DFT results

r2SCAN+rVV10 with HSE06 band edges gives Immm LiC(011) on top of Fm-3m LiCl(100) a valence band offset (film relative to the substrate) of 1.25 eV and a conduction band offset (film relative to the substrate) of -2.00 eV.
r2SCAN+rVV10 with HSE06 band edges gives Fm-3m Ar(111) on R-3m Bi2Te3(0001) a valence band offset (film relative to the substrate) of -5.61 eV and a conduction band offset (film relative to the substrate) of 4.54 eV.